formula & symmetry & system & theory & remark & result & expt. \\
\hline
rhombohedral ThOsH$_6$ & R$\bar{3}$m, #166 & +1% isotropic strain within the (10$\bar{1}$0) plane & DFT (r2SCAN) & - & static dielectric constant 51.6 & - \\
Ge2Se & Cmcm & at 2 GPa & rVV10 & without LO-TO splitting & highest zone-center phonon 284 cm-1 & - \\
tetragonal Sr$_2$FeO$_2$F$_2$ & I4/mmm, #139 & -1.2% strain applied along the [110] axis & hybrid DFT (HSE06) & without LO-TO splitting & highest zone-center phonon 505 cm-1 & - \\
tetragonal NbIr$_2$Cu & I4/mmm, #139 & - & PET-OMat-S (machine-learned potential) & - & volume 14.8 Å³/atom & - \\
hexagonal PbSi$_3$ & P$\bar{6}$m2, #187 & - & DFT (LDA) & - & density of states within about 0.2 eV of the Fermi level 0.191 states/eV per atom & - \\
triclinic AlPS$_2$Se$_2$ & P1, #1 & - & DFT-PBEsol & without LO-TO splitting & highest zone-center phonon 516 cm-1 & - \\
cubic TaCu$_3$ & Pm$\bar{3}$m, #221 & - & hybrid DFT (HSE06) & - & volume 13.8 Å³/atom & - \\
orthorhombic ZrV$_2$O & Cmmm, #65 & - & DFT-PBEsol & - & lattice constant a 4.478 Å; lattice constant b 7.912 Å; lattice constant c 2.945 Å; density 6.656 g/cm³; mean distance to the nearest neighbour 2.082 Å; mean distance from V to its 2 nearest neighbours 2.030 Å & - \\
hexagonal Hf$_4$AlAsN$_2$ & P$\bar{6}$m2, #187 & - & DFT (r2SCAN) & - & formation energy -1.26 eV/atom & - \\
LiC2N3 & Cmcm & - & rVV10 & doubtful & hole mass (harmonic mean over directions) 2.526 m_e & - \\
Ta2WV2C5 & P3m1 & - & optPBE-vdW & - & formation energy -0.19 eV/atom & - \\
CdLa2 & Cmcm & - & rev-vdW-DF2 & - & volume 33.0 Å³/atom & - \\
tetragonal Cu$_2$ZnCl$_4$ & P$\bar{4}$2m, #111 & - & GFN1-xTB (tight binding) & - & volume 23.1 Å³/atom & - \\
tetragonal Hf$_2$RhGa & P4/mmm, #123 & - & DFT (r2SCAN) & - & volume 17.7 Å³/atom & - \\
tetragonal cadmium diarsenide & I4$_1$22, #98 & under 4.5 GPa pressure & HSE06@PBE & - & calculated band gap 0.80 eV & CdAs2 (I4122) at ambient pressure: band gap 1.0 eV (approximate value, crystalline) \\
orthorhombic Y$_2$Co$_2$In & Immm, #71 & - & DFT-PBEsol & - & formation energy -0.33 eV/atom & - \\
orthorhombic K$_2$AuAs & Cmcm, #63 & - & DFT (r2SCAN) & doubtful & hole mass (harmonic mean over directions) 1.477 m_e & - \\
trigonal Ag$_2$GaAl$_2$ & P$\bar{3}$m1, #164 & in the unit cell of Pd$_2$GaAl$_2$ & DFT (LDA) & - & density of states within about 0.2 eV of the Fermi level 0.282 states/eV per atom & - \\
orthorhombic Zr$_2$MnB$_4$ & Immm, #71 & - & DFT-PBEsol & - & volume 10.7 Å³/atom & - \\
tetragonal ordered Mg$_{0.5}$Cd$_{0.5}$Te & P$\bar{4}$m2, #115 & - & hybrid DFT (HSE06) & - & calculated band gap 2.31 eV & - \\
monoclinic SrN$_3$I & P2$_1$/m, #11 & - & DFT-PBEsol & - & volume 19.8 Å³/atom & - \\
chalcopyrite CuBSe$_2$ & - & -1.5% strain applied along the [001] axis & PBEsol+D3 & - & energy relative to the unstrained cell 0.868 meV/atom; uniaxial stress, positive in tension -1.074 GPa & - \\
tetragonal Pd$_2$PtSn & P4/mmm, #123 & -3% isotropic strain within the (001) plane & LAK & - & calculated band gap 0.00 eV & - \\
In4PAsSb2 & Amm2 & - & TM & - & calculated band gap 0.00 eV & - \\